| Compound | Space group | System | Functional | Remark | Result | experimental value |
|---|---|---|---|---|---|---|
| LiY6Al3Se14 | P3, No. 143 | (0001) slab | r²SCAN+rVV10 | - | specific surface energy 0.77 J/m² | - |
| Sc3B4O | R-3m | (01-18) surface | r2SCAN meta-GGA | - | specific surface energy 2.07 J/m² | - |
| Ba2Ge4Te3Se7 | R32 | - | r²SCAN+rVV10 | - | magnetic moment per atom 0.00 Bohr magnetons per atom | - |
| CaLaAlSiO6 | F-43m, No. 216 | - | r2SCAN meta-GGA | the crystal is unstable | energy release (−ΔE) for reaction with water ice 2.08 eV per molecule | - |
| NaRhPdSb | P4/nmm, No. 129 | (101) slab | DFT (PBEsol) | - | specific surface energy 0.73 J/m² | - |
| Hg2In4O2S5Cl2 | Pm, No. 6 | - | Meep, on r²SCAN+rVV10 with the gap of HSE06 | - | extinction ratio of the wire-grid polarizer at 193 nm 46.5 dB; TM transmittance of the wire grid at 193 nm 27 % | - |
| Be3N2 | P213, No. 198 | - | r²SCAN+rVV10 | - | formation energy from the elements -1.08 eV atom⁻¹ | Be3N2 (α, cubic, Ia-3): formation enthalpy -1.219 eV/atom (298 K) |
| LiY3MgAs4 | R3m | - | r²SCAN+rVV10 | - | average volume per atom 22.7 Å^3/atom | - |